DFT results

| compound | case | functional | remark | result |
|---|---|---|---|---|
| wurtzite-structure (B4) CoO(0001) with 5.7 bridging OH per nm², standing in for the native oxide of cobalt | reaction MoCl5 → MoCl4* + Cl* at a full inhibitor layer of acetic acid (bound by AcOH + OH* → C2H3O2* + H2O; 5.7 per nm²), 1.40 nm² cell | HSE06-D3(BJ)//r2SCAN+rVV10 | not checked against measurements; a higher saddle may lie on the way; from a constrained structure, not a true saddle; its electronic state is in doubt; the adsorbed precursor is ionized, so this holds only at about one per cell; the constraint may raise the top | activation barrier (from the adsorbed state) 2.83 eV |
| α-cristobalite SiO2(101) with 4.9 Si-CH3 per nm² | etch step (*O)3Si(CH3) + H2O(g) → (*O)3Si(OH) + CH4(g) (H2O replacing CH3), 1.63 nm² cell | HSE06-D3(BJ)//r2SCAN+rVV10 with a ωB97M-V cluster correction | r2SCAN+rVV10 missed its lab check on barriers | activation barrier (from the adsorbed state) 2.45 eV; transition-state energy (relative to the separated reactants) 2.13 eV; reverse barrier (from the adsorbed products) 3.36 eV; overall barrier (largest rise from any state to a later one, desorption included) 2.45 eV |
| clean Si(001)-2×1, strained by −1.5% in its plane | reaction Al (adatom) + Si (top layer) → Al (top layer) + Si (adatom) (an adatom's exchange into the top layer), 2.29 nm² cell | r2SCAN+rVV10 | not checked against measurements; a lower path may exist | activation barrier 1.62 eV; reverse barrier (from an intermediate) 1.23 eV |
| hydroxylated (1̄11) surface of monoclinic ZrO₂, with 4.5 bridging OH groups per nm² | reaction HfCp2Cl2 → Hf(C5H5)2Cl* + Cl* (HfCp2Cl2 = dichlorobis(cyclopentadienyl)hafnium), 1.33 nm² cell | ωB97M-V//r2SCAN+rVV10 | r2SCAN+rVV10 missed its lab check on barriers; includes a rearrangement of the surface | activation barrier (from the adsorbed state) 0.05 eV |
| clean copper (111) surface | reaction Ru(EtCp)(NC4H4) → Ru(NC4H4)* + EtCp* (Ru(EtCp)(NC4H4) = (ethylcyclopentadienyl)(pyrrolyl)ruthenium), 0.88 nm² cell | optB88-vdW//r2SCAN+rVV10 | r2SCAN+rVV10 missed its lab check on barriers; a lower, reacted state exists; crowded by its periodic images; the saddle may be that of another motion | activation barrier (from the adsorbed state) 2.50 eV |
| bare CoSi2(111), ending in a Si-Co-Si trilayer | reaction MoO2Cl2 → MoOCl2* + O*, 1.10 nm² cell | rev-vdW-DF2//r2SCAN+rVV10 | r2SCAN+rVV10 missed its lab check on barriers; a higher saddle may lie on the way; other bonds change too; the adsorbed molecule has a nearly broken bond | activation barrier (from the adsorbed state) 0.79 eV |
| beta-Si₃N₄ (0001) surface, 6.0 OH/nm² + 6.0 NH/nm² | reaction O-H* + SiMe3(NMe2) → O-SiMe3* + HNMe2 (first ligand exchange), 1.50 nm² cell | RPBE//r2SCAN+rVV10 | r2SCAN+rVV10 missed its lab check on barriers | activation barrier (from the adsorbed state) 1.29 eV; transition-state energy (relative to the separated reactants) 1.25 eV; reverse barrier (from the adsorbed products) 2.01 eV; overall barrier (largest rise from any state to a later one, desorption included) 1.29 eV |
| hydroxylated monoclinic-phase HfO₂ (1̄11), OH site density 2.3 per nm² terminal plus 2.3 per nm² bridging | reaction O-H* + SiMe3(OMe) → O-SiMe3* + MeOH (first ligand exchange), 1.31 nm² cell | r2SCAN+rVV10 | this method missed its lab check on barriers; the barrier may be largely the molecule's release from another site; the saddle covers only part of the step | activation barrier (from the adsorbed state) 0.86 eV; transition-state energy (relative to the separated reactants) -0.51 eV; reverse barrier (from the adsorbed products) 0.64 eV; overall barrier (largest rise from any state to a later one, desorption included) 1.36 eV |
| bare TiN(100) | reaction Ru(EtCp)2 → C14H17Ru* + H* (by C-H scission, on the surface's metal atoms; Ru(EtCp)2 = bis(ethylcyclopentadienyl)ruthenium), 1.16 nm² cell | r2SCAN+rVV10 | this method missed its lab check on barriers; crowded by its periodic images; its electronic state is in doubt | activation barrier (from the adsorbed state) 1.41 eV |
| clean Si(100)-p(2×2) with buckled dimers | etch step CHF3(g) → CHF2 (on 1 Si) + F (on 1 Si) (CHF3 breaking its C-F bond), 1.18 nm² cell | rev-vdW-DF2//r2SCAN+rVV10 | not checked against measurements | activation barrier (from the adsorbed state) 0.54 eV; transition-state energy (relative to the separated reactants) 0.32 eV; reverse barrier 2.81 eV; overall barrier (largest rise from any state to a later one) 0.54 eV |
| clean tungsten (110) surface | reaction Hhfac → C5HF6O2* + H* (by C-H scission; Hhfac = hexafluoroacetylacetone (enol)), 1.13 nm² cell | rev-vdW-DF2//r2SCAN+rVV10 | r2SCAN+rVV10 missed its lab check on barriers | activation barrier (from the adsorbed state) 1.17 eV; transition-state energy (relative to the separated reactants) -2.02 eV |
| bare Rh(111) | reaction MoCl5 → MoCl4* + Cl* (dissociative adsorption), 0.99 nm² cell | rev-vdW-DF2//r2SCAN+rVV10 | r2SCAN+rVV10 missed its lab check on barriers; its electronic state is in doubt; r2SCAN+rVV10's magnetism here may be an artefact | activation barrier (from the adsorbed state) 0.15 eV; transition-state energy (relative to the separated reactants) -4.17 eV; reverse barrier 0.35 eV |
| LaF₃(0001) slab | ligand transfer F* + Si(CH3)4 → CH3* + SiF(CH3)3, which hands CH3 to a top La atom (originally bonded to 9 F), 1.33 nm² cell | HSE06-D3(BJ)//r2SCAN+rVV10 | r2SCAN+rVV10 missed its lab check on barriers | activation barrier (from the adsorbed state) 2.13 eV; transition-state energy (relative to the separated reactants) 1.53 eV |
| otherwise H-terminated Si(001)-(2×1) | reaction SiHCl3(g) → SiHCl2* + Cl* (dissociative adsorption; SiHCl2 goes to the Ge atom and Cl to the Si atom) at neighbouring atoms of two dimers in one row (bare Si and bare Ge), 2.36 nm² cell | HSE06-D3(BJ)//r2SCAN+rVV10 | r2SCAN+rVV10 missed its lab check on barriers | activation barrier (from the adsorbed state) 0.24 eV; transition-state energy (relative to the separated reactants) -0.35 eV; reverse barrier 2.20 eV; overall barrier (largest rise from any state to a later one) 0.24 eV |
| zinc-blende ZnS(110), with one H2S for each top Zn, a third of them split into SH and H | reaction S-H* + HfCl4 → S-HfCl3* + HCl (first ligand exchange), 1.22 nm² cell | RPBE//r2SCAN+rVV10 | r2SCAN+rVV10 missed its lab check on barriers | activation barrier (from the adsorbed state) 0.63 eV; transition-state energy (relative to the separated reactants) 0.85 eV; reverse barrier (from the adsorbed products) 0.01 eV; overall barrier (largest rise from any state to a later one, desorption included) 0.85 eV |
| amorphous MoO3 with 4.1 OH per nm² (a model of molybdenum's native oxide) | reaction O-H* + Ru(tmm)(CO)3 → O-Ru(CO)3(tmm·H)* (Ru(tmm)(CO)3 = tricarbonyl(trimethylenemethane)ruthenium) at a full inhibitor layer of (dimethylamino)trimethylsilane (bound by SiMe3(NMe2) + H* → SiC3H9* + C2H7N; 2.7 per nm²), less one molecule per cell,, 1.46 nm² cell | HSE06-D3(BJ)//r2SCAN+rVV10 | not checked against measurements; a structure isn't fully relaxed; from a constrained structure, not a true saddle; one patch of a glass that a learned potential made | activation barrier (from the adsorbed state) 0.84 eV |